Simulation summary

* zinc-blende GaAs (F-43m), Pt on Ga's site, charge 0, spin 3/2, about Td symmetry, nucleus: As with 4 Ga at 2.45 to 2.46 Å, 10.12 Å from the atom with the most spin, mean of 12 alike: hybrid DFT (HSE06) (remark: the ground state is unsure; the isotropic part lacks core polarization; in a test radical the isotropic part was over 25% off the all-electron value) arsenic-75 hyperfine tensor eigenvalue with the smallest absolute value 3.04 MHz, principal HFCC A(⁷⁵As), intermediate in magnitude 3.05 MHz, ⁷⁵As A-tensor principal value A3 (ordered by increasing magnitude) 5.16 MHz